{"compound": "CaPd3S4", "space_group": "#223", "system": "neutral vacant Pd site (Va_Pd), 32-atom cell, from the pure elements", "method": "LDA", "remark": "doubtful: it includes the strain energy of another functional's geometry", "defect formation energy [eV]": 2.49}